{"formula": "AgCu2VSe4", "sg": "P-42m", "case": "free holes", "xc": "HSE06 with spin–orbit coupling", "Seebeck coefficient at 300 K (doping 1e+18 per cm³) [μV/K]": 523, "Seebeck coefficient at 300 K (doping 1e+19 per cm³) [μV/K]": 331, "Seebeck coefficient at 300 K (doping 1e+20 per cm³) [μV/K]": 170, "Seebeck coefficient at 300 K (doping 1e+21 per cm³) [μV/K]": 50}